{"formula": "monoclinic InGaZnO₄ (indium gallium zinc oxide)", "sg": "P2/m", "case": "Inᵢ, Ga and Zn ordered in rows, charge +3, on the In site with 6 O at 2.17 to 2.23 Å, atom: Zn with 4 O at 1.92 to 2.03 Å, 1 Zn at 2.36 Å and 1 In at 2.90 Å, part of the defect", "xc": "r2SCAN ΔSCF", "remark": "such values missed their lab check, which had only other elements", "Zn 2p core-level shift relative to the perfect crystal [eV]": 1.60, "initial-state term of ΔEB(Zn 2p) (defective minus perfect crystal) [eV]": 2.09, "ΔEB(Zn 2p) due to final-state effects (vs. the pristine host) [eV]": -0.49}